GaAgAu5 (P4/mmm) by PET-OMAD-S (machine-learned potential) → B_0 133 GPa
In4BiP3 (P-43m) by DFT-PBEsol → B_0 56 GPa
Ca3Al4Cd2 (P-62m) by MACE-MPA-0 (machine-learned potential) → B_0 39 GPa
Cu2AgAsSe4 (Pmn2_1) by DFT-r2SCAN → B_0 61 GPa
ZnBeI2Br2 (C2) by SevenNet-l3i5+D3(BJ) (machine-learned potential) → B_0 10 GPa
GaCdNaTe3 (Cm) by DFT-r2SCAN (remark: doubtful: the cell is unstable against strain in DFT) → B_0 30 GPa
Zn2Be2STe3 (P-4m2) by MACE-MPA-0 (machine-learned potential) → B_0 57 GPa
LaLi2AgP2 (P-3m1) by PET-OMat-S+D3(BJ) (machine-learned potential) → B_0 73 GPa
AlGaK2O4 (P2/m) by MACE-MPA-0 (machine-learned potential) → B_0 112 GPa
ScMn3Pb2 (P-3m1) by DFT-PBEsol (remark: not the ground state) → B_0 90 GPa
Cs4SiGeS6 (Cm) by PET-MAD-S 1.6 (machine-learned potential) → B_0 16 GPa
Sn6SeTe5 (C2/m) by PET-OMAD-S (machine-learned potential) → B_0 47 GPa
TlSbTeO6 (P312) by DFT-PBEsol → B_0 57 GPa
Al2Ni3Mo (P4/mmm) by BEEF-vdW → B_0 178 GPa
RhPdNb6 (Pm-3) by DFT-PBEsol → B_0 212 GPa
InSr2Ba (I4/mmm) by PET-OMat-S (machine-learned potential) → B_0 13 GPa